rev-vdW-DF2 predicts that surface-bound SiHF on silicon-terminated NbSi2(10-12) (remark: the surface itself rearranges) has a net QTAIM charge on the adsorbate of -0.35 e, a work function change upon adsorption at one adsorbate per 1.53 nm² of 0.08 eV and a highest harmonic vibrational frequency of the adsorbate of 1470 cm-1.